Computed values

barium nitridoborate (Immm); r²SCAN; formation enthalpy: -1.2 eV/atom
thallium lead lanthanum sulfide TlPb2LaS4 (P2/m); r2SCAN+rVV10; formation enthalpy: -1.1 eV/atom
nickel copper germanide Ni9CuGe2 (P4/mmm); r²SCAN; formation enthalpy: -0.1 eV/atom
cesium uranium neptunium selenide Cs2UNp2Se6 (C2/m); r2SCAN+rVV10; formation enthalpy: -1.7 eV/atom